- monoclinic Ga3CuO6 (P21/m): DFT (r2SCAN) volume 10.4 Å³/atom
- triclinic NbBiSbSe6 (P1): r2SCAN+rVV10 largest atomic moment 0.26 μB, magnetisation 0.00 T, size of the spin polarisation at Fermi level 0.00 %, lead of parallel spins over the best other order -9 meV per magnetic atom
- cubic W2Ni2Cu3CaO12 (Pn-3): DFT (r2SCAN) volume 10.3 Å³/atom
- ZnAlGeN3 (P21): DFT (r2SCAN) density 5.18 g/cm³, energy above competing phases 5 meV/atom, cohesive energy 4.65 eV/atom